Simulation summary

monoclinic ordered InP₀.₈Sb₀.₂ (space group Cm) by DFT-HSE06 -> mean distance from In to its 4 nearest neighbours 2.612 Å
tetragonal InCu₃Sb₂ (space group I4/mmm) by rev-vdW-DF2 -> formation energy 0.15 eV/atom
tetragonal AlPd₃ (space group P4/mbm) by WC (remark: doubtful: it includes the strain energy of another functional's geometry) -> formation energy -0.64 eV/atom
tetragonal TlCr₂ (space group I4/mmm) by DFT-r2SCAN -> elastic Debye temperature 352.1 K
orthorhombic AgIr₂Sc₃ (space group Cmmm) by DFT-r2SCAN -> density 9.906 g/cm³, mean distance to the nearest neighbour 2.784 Å, lattice constant a 4.715 Å, lattice constant b 14.06 Å, lattice constant c 3.171 Å, mean distance from the Ag site to its 8 nearest neighbours 2.882 Å
orthorhombic Al₂Mo₃Ti₃ (space group Pmm2) by DFT-HSE06 (remark: doubtful: it includes the strain energy of another functional's geometry) -> formation energy -0.21 eV/atom
cubic CaHe₂TiF₆ (space group Fm3̄m) by r2SCAN+D3(BJ) -> volume 13.9 Å³/atom
rhombohedral SrCs₂S₂O₈ (space group R3̄m) by DFT-HSE06 -> theoretical smallest direct gap 7.595 eV
monoclinic ordered WSe₀.₂₅Te₁.₇₅ (space group Cm), uniaxially strained by +0.8% along [001] by rVV10 -> volume 26.1 Å³/atom
AgGaTe2 (space group I-42d), -1.5% uniaxial strain along [110] by DD-RSH-CAM -> theoretical smallest direct gap 1.372 eV [expt.: unstrained AgGaTe2 (chalcopyrite, I-42d): band gap = 1.32 eV (direct)]
tetragonal AlAuS₂ (space group I4̄2d) by SevenNet-l3i5 (machine-learned potential) -> formation energy -0.56 eV/atom
tetragonal Cu₂BaO₂ (space group I4₁/amd), under an applied pressure of 9 GPa by B3LYP -> theoretical smallest direct gap 3.271 eV